Calculated properties

When an Ir dopant on a Si site (site 2 of 3) in 6H-carborundum (site fraction 1/24) is calculated with mBEEF (remark: doubtful), the total magnetization of the cell is 0.500 μB and the largest single-site spin moment (m_max) is 0.213 μB.

We ran SOGGA on a Cl dopant on a Se site (6-fold site) in monoclinic K2PbZrSe4 (potassium lead zirconium selenide) (space group P2/m) (site fraction 1/16) and found that its total magnetization of the cell is 0.999 μB and its largest single-site spin moment (m_max) is 0.245 μB.

We ran AM05 on a neutral Ca vacancy defect in rhombohedral Ca2LuSbO6 (space group R-3) (calculated in a cell of 40 atoms) and found that its total magnetization of the cell is 2 μB and its largest single-site spin moment (m_max) is 0.202 μB.

We ran TASK on a Co dopant on a B site in c-boron nitride (x_Co = 3.7%) and found that its total magnetization of the cell is 2.014 μB and its largest single-site spin moment (m_max) is 1.629 μB.

We ran r2SCAN meta-GGA on an As dopant on a Te site in rhombohedral CdHg3Se3Te (space group R3m) (site fraction 1/4) (remark: doubtful) and found that its total magnetization of the cell is 0.480 μB and its largest single-site spin moment (m_max) is 0.066 μB.

When a P dopant on a S site (site 1 of 3) in monoclinic Ba2HfS4 (barium hafnium sulfide) (space group P2_1/m) (site fraction 1/16) is calculated with DFT (PBEsol), the total magnetization of the cell is 1 μB and the largest single-site spin moment (m_max) is 0.431 μB.

When a neutral O vacancy (6-fold site) in Ba3Er2O5Cl2 (space group I4/mmm) (24-atom cell) is calculated with DFT (PBEsol) (remark: doubtful), the total magnetization of the cell is 11.38 μB and the largest single-site spin moment (m_max) is 2.785 μB.

We ran PBEsol+SOC on a neutral Pd vacancy defect in orthorhombic PdCuGaO4 (palladium copper gallium oxide) (space group Imma) (calculated in a cell of 28 atoms) (remark: doubtful: the run may have ended in a false, metastable or unconverged electronic or spin state) and found that its total magnetization of the cell is 0.011 μB and its largest single-site spin moment (m_max) is 0.026 μB.

We ran WC on a Sb dopant on a Po site in tetragonal Cs2PoCl2Br4 (space group I4/mmm) (site fraction 1/4) and found that its total magnetization of the cell is 1 μB and its largest single-site spin moment (m_max) is 0.172 μB.

When a Cd dopant on a Sc site in monoclinic ScCu2InO4 (scandium copper indium oxide) (space group C2/m) (site fraction 1/4) is calculated with DFT (PBEsol), the total magnetization of the cell is 1 μB and the largest single-site spin moment (m_max) is 0.129 μB.

We ran r2SCAN meta-GGA on Bi substituting for Te (site 1 of 3) in Cd4Hg4S5Te3 (space group Pm) (1 in 6) (remark: doubtful: the moment doesn't fit the electron count, so bands are partly filled on this k-mesh) and found that its total magnetization of the cell is 0.667 μB and its largest single-site spin moment (m_max) is 0.174 μB.

When a Fe dopant on a Zr site in cubic lanthanum zirconium oxide (space group Fd-3m) (site fraction 1/8) is calculated with r²SCAN+rVV10, the total magnetization of the cell is 4 μB and the largest single-site spin moment (m_max) is 3.345 μB.

We ran HSE12s on a Bi dopant on a Sn site in monoclinic VSnPt2Se8 (vanadium tin platinum selenide) (space group P2/m) (site fraction 1/4) (remark: doubtful: the cells may differ in a second way, such as a distortion that only some of them made, so their differences needn't come from the stated change) and found that its total magnetization of the cell is 6.02 μB and its largest single-site spin moment (m_max) is 1.857 μB.

We ran AM05 on an Al dopant on a Li site in ilmenite lithium metaniobate (site fraction 1/8) and found that its total magnetization of the cell is 1.951 μB and its largest single-site spin moment (m_max) is 0.257 μB.

We ran DFT (PBEsol) on a neutral Se antisite on the Br site in a sheet of PtSe2Br2 (calculated in a cell of 20 atoms) and found that its total magnetization of the cell is 1 μB and its largest single-site spin moment (m_max) is 0.377 μB.

When an As dopant on a Te site in hexagonal Ga2TeSe (space group P-6m2) (site fraction 1/8) is calculated with rev-vdW-DF2 (remark: doubtful: the moment doesn't fit the electron count, so bands are partly filled on this k-mesh), the total magnetization of the cell is 0.541 μB and the largest single-site spin moment (m_max) is 0.037 μB.